Calculated properties

At the HSE06+D3 level, C5FeO5 [C2/c] (+2.4% (100) biaxial strain, out-of-plane dimension fixed) (remark: doubtful) shows a direction-averaged hole mass mh (harmonic mean) of 7.371 m₀.